First-principles data

* α-Al<sub>2</sub>O<sub>3</sub> [R-3c], Zn-Zn pair (Zn<sub>Al</sub>–Zn<sub>Al</sub>), q = -1, S = 1/2, approximately C1 symmetry: PBEsol on HSE06 geometries (remark: HSE06, which gave the structure, may spread the hole too far) net spin magnetization summed over all Al sites 0.00 electrons, net spin magnetization summed over all O sites 0.84 electrons, net spin magnetization summed over all Zn sites 0.16 electrons
* w-AlN, Li-Be pair (Li<sub>Al</sub>–Be<sub>Al</sub>), net charge -1, spin quantum number 1, approx. C1 local symmetry: r²SCAN on HSE06 geometries net spin magnetization summed over all Al sites 0.00 electrons, net spin magnetization summed over all Be sites -0.01 electrons, net spin magnetization summed over all Li sites 0.07 electrons, net spin magnetization summed over all N sites 1.94 electrons